DFT results

HSE run on Na24Er7ScBr48 (space group #2) (remark: 4f levels left out) finished: computed band-gap energy = 4.74 eV
HSE run on 2H-CuAlO2 (space group #194) finished: computed band-gap energy = 3.48 eV
DD-r2SCANH with spin-orbit coupling run on ordered Mg0.6Cd0.4Te (space group #160) finished: computed band-gap energy = 2.48 eV
HSE run on Pb2TeO5 (space group #15) finished: computed band-gap energy = 3.37 eV
HSE06+D3 run on Mg2Ga2S5 (space group #164) finished: computed band-gap energy = 2.54 eV
an optimally tuned hybrid with spin-orbit coupling run on ordered CuAlSe0.5S1.5 (space group #5) finished: computed band-gap energy = 3.21 eV
DD-RSH-CAM run on MgCrO4 (space group #63) finished: computed band-gap energy = 5.64 eV
r2SCANh run on Al4V2O9 (space group #165) finished: computed band-gap energy = 1.83 eV
r2SCAN+rVV10 run on FeB2 (space group Pnma) finished: computed band-gap energy = 0.54 eV
HSE run on Ba5Cr5O14 (space group P-3m1) finished: computed band-gap energy = 1.93 eV
B3LYP run on Ba7ZnW8O32 (space group #1), non-spin-polarized finished: computed band-gap energy = 6.12 eV
HSEsol run on Cu24Ta7PSe32 (space group #215) finished: computed band-gap energy = 2.08 eV
HSE run on In2Ti2O7 (space group C2/m) finished: computed band-gap energy = 4.88 eV
r²SCAN run on Hf2ZrN4 (space group #12) finished: computed band-gap energy = 1.26 eV
HSE run on RuW23N48 (space group C222) finished: computed band-gap energy = 0.94 eV
HSE run on NaAsTeO6 (space group #163) finished: computed band-gap energy = 4.76 eV